## Ga2TeSe [P3m1], sheet, 1 layer
PBE+D3 results
remark: doubtful
ionization potential: 5.49 eV